Computed values

According to r²SCAN+rVV10, tetragonal Ge1 Sb1 Zr1 [#129] has a formation energy of -0.68 eV/atom. At the r²SCAN+rVV10 level, Fm-3m CaSe(100) on I-42m Cu2WS4(001) shows a work of separation of 0.288 J/m², a shortest distance across of 3.25 Å and an interface dipole of -0.187 eV. At the r²SCAN+rVV10 level, Al(100)/Si2N2O(110), lattice match 4 shows a shortest distance across of 1.86 Å and an interface dipole of -0.613 eV. At the r²SCAN+rVV10 level, PtGe(101)/PtSi(101), lattice match 3 shows a work of separation of 3.26 J/m², a shortest distance across of 2.40 Å and a contact potential of -0.123 eV. According to r2SCAN, cubic Mo1 Si1 [#198] has a net magnetic moment of 0.00 μB/atom. At the r²SCAN+rVV10 with HSE06 band edges level, TaN(10-10) [P-6m2]/Nd2O2Se(0001) (remark: this method failed a lab check: a barrier's change between two metals on one substrate; 4f levels left out) shows an electron barrier of 1.32 eV and a hole barrier of 1.67 eV. At the r²SCAN+rVV10 with HSE06 band edges level, a SiC2N4(111)/RbYS2(10-14) stack shows a valence offset (film less substrate) of -1.20 eV and a conduction offset (film less substrate) of 1.14 eV. According to r²SCAN+rVV10 with HSE06 band edges, the BiOCl monolayer/Cu(110) interface (remark: this method failed a lab check: a barrier's change between two contacts, against spectra) has a hole barrier of 3.95 eV. According to r²SCAN+rVV10, RbHoO2(10-14)/SrIn2O4(101), lattice match 2 has a work of separation of 1.40 J/m², a shortest distance across of 2.16 Å and an interface dipole of -2.91 eV. According to r²SCAN+rVV10, Al(111)/BaZnO2(0001), lattice match 2 (remark: this method failed a lab check: work of separation) has a work of separation of 2.06 J/m². At the r²SCAN+rVV10 level, GeSb2Te4(0001)/BaWO4(101) shows a work of separation of 0.280 J/m², a shortest distance across of 3.27 Å and an interface dipole of 0.413 eV. According to r²SCAN+rVV10, CuScS2(11-20)/LiAlSi(110) has a work of separation of 0.887 J/m², a shortest distance across of 2.33 Å and an interface dipole of 0.419 eV. According to r²SCAN with HSE06 band edges, the interface between SrGe and Ge(111) has an electron barrier of 0.744 eV and a hole barrier of -0.0913 eV. At the r²SCAN+rVV10 level, 6H SiC(10-10)/Ba2Bi2O5(100) shows a shortest distance across of 1.46 Å. According to r²SCAN+rVV10 with HSE06 band edges, Hf(10-11)/cubic La2O3(110) (remark: this method failed a lab check: a barrier's change between two metals on one substrate) has an electron barrier of 0.643 eV and a hole barrier of 4.27 eV. According to r²SCAN+rVV10, Cu2HgSiS4(010)/ZrS2(0001) has a work of separation of 0.295 J/m², a shortest distance across of 2.39 Å and an interface dipole of -0.176 eV. At the r²SCAN+rVV10 level, P21/c MoO2(10-1) on Pca21 HfO2(210) shows a shortest distance across of 1.99 Å and an interface dipole of 1.85 eV. According to r²SCAN+rVV10, P-4m2 InGaAs2(100) [zincblende (110)] on P-4m2 InGaP2(100) [zincblende (110)] has a work of separation of 1.76 J/m², a shortest distance across of 2.36 Å and an interface dipole of -0.101 eV. At the r²SCAN+rVV10 with HSE06 band edges level, a FeAs2(010)/InGaZnO4(11-20) stack shows a valence offset (film less substrate) of 1.56 eV and a conduction offset (film less substrate) of -0.105 eV. According to r²SCAN+rVV10 with HSE06 band edges, a MgAl2O4(110)/CdTe(110) stack has a valence offset (film less substrate) of -2.69 eV and a conduction offset (film less substrate) of 3.29 eV. According to r²SCAN+rVV10, MgAl2O4(111)/ScAl3N4(010) [wurtzite (11-20)] has a work of separation of 2.53 J/m², a shortest distance across of 1.76 Å and an interface dipole of -1.59 eV. At the r²SCAN+rVV10 level, LaFeO3(100)/NaMgF3(001) shows a work of separation of 1.83 J/m², a shortest distance across of 2.01 Å and an interface dipole of 0.286 eV. At the r²SCAN+rVV10 with HSE06 band edges level, a cubic BN(110)/cubic LaAlO3(110) stack, lattice match 3 shows a valence offset (film less substrate) of 1.34 eV and a conduction offset (film less substrate) of 2.26 eV. At the r²SCAN+rVV10 with HSE06 band edges level, a ScTaO4(110)/Cu3VS4(110) stack shows a valence offset (film less substrate) of -3.16 eV and a conduction offset (film less substrate) of 0.635 eV.